Simulation summary

Task: estimate the DFT-r2SCAN result for MgFeO4 [P2/c].
Answer: highest magnetic moment on any atom 2.05 Bohr magnetons, net magnetization 0.00 T and energy of the lowest non-ferromagnetic order relative to the ferromagnetic state -64 meV per magnetic atom